formula & symmetry & method & remark & mixing energy relative to SnGeSe₂ and PbGeSe₂ in the P21/m structure [meV per atom] \\
\hline
SnPbGe2Se4 & Pm & optB88-vdW & doubtful: it includes the strain energy of another functional's geometry & 8.630 \\